Simulation summary

bare copper(111), TiBr4 adsorbed, 0.88 nm² cell | r2SCAN+rVV10 | molecular adsorption energy (negative if bound) -1.97 eV
cubic zinc-blende GaN with 33.3% of the cations substituted by Y, stress-free, one quasi-random Ga32Y16N48 cell | LDA (remark: not checked against measurements) | lattice constant a 4.693 Å
β-Si3N4 (space group P63/m), Ga on Si's site, charge 0, spin 1/2, about Cs symmetry, nucleus: Si with 4 N at 1.72 to 1.74 Å, 4.22 Å from the atom with the most spin, mean of 2 alike | HSE (remark: the isotropic part lacks core polarization) | isotropic ²⁹Si hyperfine coupling a 1.37 MHz | axial ²⁹Si hyperfine coupling b (A∥ = a + 2b) -0.18 MHz
noncentrosymmetric orthorhombic Pca2₁ polymorph of HfO2, (001) film at +1% biaxial strain | GGA-PBEsol (remark: not checked against measurements) | mean static permittivity (at fixed strain) 23.4 | static permittivity normal to the film (at fixed strain) 23.0 | mean optical permittivity 5.13 | static permittivity along the long axis a (at fixed strain) 20.7 | static permittivity along b (at fixed strain) 26.4 | static permittivity along the polar axis c (at fixed strain) 23.0
amorphous InGaZnO4, O atom (bonded to 2 In and 1 Zn; 3.91 Å from the defect) at interstitial H (charge -1; as a hydroxyl; nearest metals Zn at 2.4 Å, Ga at 2.7 Å, In at 2.8 Å, In at 2.9 Å and Zn at 3.3 Å) | LAK on r2SCAN geometries (remark: such values missed their lab check; a learned potential made the glass; metals trap two of the electrons, and in HSE06 such forms are almost never as stable as charge +1; includes a lasting rearrangement of the glass) | quadrupole coupling C_Q of ¹⁷O 4.71 MHz
hexagonal La2O3, Br atom occupying an O lattice site, on the 1a site with 6 La + 6 O neighbours at a mean 2.94 Å, with the pure elements as reservoirs | HSE (remark: a lower state may be missing; not checked against measurements) | formation energy with Fermi level in mid gap 2.45 eV | most stable charge with Fermi level in mid gap 1 e | formation energy with Fermi level at valence band top (charge +1) -0.18 eV
amorphous 4:2:3 indium-gallium-zinc oxide, O atom (bonded to 2 In and 2 Ga; 3.68 Å from the defect) at an O vacancy holding one H (charge -1; as H on metal; the missing O was bonded to 3 In and 1 Zn; nearest metals In at 1.9 Å, In at 2.2 Å, In at 2.2 Å, In at 2.4 Å and Zn at 2.9 Å) | r²SCAN (remark: such values missed their lab check; a learned potential made the glass; it may ionize in a larger cell; metals trap two of the electrons, and in HSE06 such forms are almost never as stable as charge +1) | quadrupole coupling C_Q of ¹⁷O 1.71 MHz | field-gradient asymmetry η 0.16
gas-phase reaction IrCp(C4H6) → IrCp + butadiene, C4H6: butadiene | a collision-limit estimate on PBE0-D3(BJ) (remark: not checked against measurements) | log10 of an upper bound on the high-pressure rate constant in s⁻¹ (200 °C) -30.2 | log10 of an upper bound on the high-pressure rate constant in s⁻¹ (300 °C) -21.3 | log10 of an upper bound on the high-pressure rate constant in s⁻¹ (400 °C) -15.1
transition state of the gas-phase oxidative addition MoCp(CO)(NO) + CH4 → MoH(CH3)Cp(CO)(NO), singlet path, step 2 of 2 | ωB97X-D3(BJ) | C-H distance (bond that the reaction breaks) 1.58 Å | C-H Mayer bond order (bond that the reaction breaks) 0.28 | Mo-C distance (bond that the reaction forms) 2.27 Å | Mo-C Mayer bond order (bond that the reaction forms) 0.77 | Mo-H distance (bond that the reaction forms) 1.69 Å | Mo-H Mayer bond order (bond that the reaction forms) 0.58
gas-phase IrCl(CO)⁺ production via e⁻ + IrCl(CO)2 → IrCl(CO)⁺ + CO + 2e⁻ | CCSD(T)//ωB97X-D3(BJ) (remark: not checked against measurements) | thermochemical threshold energy at 0 K 11.76 eV
alpha-quartz SiO2 (space group P3221), interstitial H, charge 0, spin 1/2, about C2 symmetry, nucleus: Si with 4 O at 1.61 Å, 2.81 Å from the atom with the most spin, mean of 2 alike | HSE (remark: this charge is never the stable one) | net spin on the atom (in its Voronoi cell) -0.001 electrons
the gas-phase reaction TiCl3(SH) → TiCl3 + SH | a collision-limit estimate on CCSD(T)//PBE0-D3(BJ) (remark: not checked against measurements) | log10 of an upper bound on the high-pressure rate constant in s⁻¹ (200 °C) -13.0 | log10 of an upper bound on the high-pressure rate constant in s⁻¹ (300 °C) -7.8 | log10 of an upper bound on the high-pressure rate constant in s⁻¹ (400 °C) -4.1
a (100) superlattice of rutile TiO2 and GeO2, 2 and 1 cation planes in turn, stress-free | r2SCAN+rVV10 (remark: not checked against measurements) | energy relative to 0.667 rutile TiO2 + 0.333 rutile GeO2 9.1 meV per formula unit
Ta at a (10-13)[1-210] STGB in hcp Ru, substituting for Ru, 2.25 solute atoms per nm² | r2SCAN + Landauer transport (remark: this method missed its lab check on pure metals' clean boundaries; may not be converged) | specific resistance added to the clean boundary's 0.105 fΩ m² | specific resistance 0.424 fΩ m² | mean electron reflection probability 42.7 % | Landauer conductance per area 1.007 ×10¹⁵ S/m²
TiAl (space group P4/mmm), freestanding [001]-oriented nanowire, 0.63 nm in diameter,, indices of the four-atom cell, 8 atoms per repeat, as Al4Ti4 | RPBE on rescaled r2SCAN geometries (remark: not checked against measurements) | excess energy over the bulk crystal (0 K) 1.157 eV/atom | excess energy per nominal surface area (0 K) 1.79 J/m²
cubic Y2O3 (space group Ia-3), Si on Y's site next to a vacancy of O, in its lowest form at each charge | HSE (remark: the supercell may bias an open shell's anisotropy; not checked against measurements) | slope of the formation energy with tensile biaxial strain in the (001) plane (charge +2, Fermi level at the valence band top, minimum over orientations) 93 meV/% | slope of the formation energy with tensile biaxial strain in the (001) plane (charge +2, Fermi level at the valence band top, maximum over orientations) 137 meV/% | slope of the formation energy with tensile strain under uniaxial stress along [110] (charge +2, Fermi level at the valence band top, minimum over orientations) 16 meV/% | slope of the formation energy with tensile strain under uniaxial stress along [110] (charge +2, Fermi level at the valence band top, maximum over orientations) 79 meV/%